Simulation summary

monoclinic Tl2SnCl4F2 (110) surface [C2/m] | HSE06, as a correction to r2SCAN+rVV10 | ionization potential from the HSE06 hybrid functional: 8.30 eV | HSE06 electron affinity of the most stable surface: 3.52 eV
orthorhombic Ga2GeO5 (110) surface [Pnnm] | HSE06, as a correction to r2SCAN+rVV10 | ionization potential from the HSE06 hybrid functional: 10.23 eV | E_vac − E_C (HSE06): 5.71 eV
Cu2ZnSiTe2S2 [P1], (102) surface | HSE06, as a correction to r2SCAN+rVV10 | ionization potential from the HSE06 hybrid functional: 5.73 eV | E_vac − E_C (HSE06): 3.48 eV
monoclinic Hf3SnO8 (001) surface [P2], against: InP | HSE06, as a correction to r2SCAN | ionization potential from the HSE06 hybrid functional: 8.34 eV | E_vac − E_C (HSE06): 2.83 eV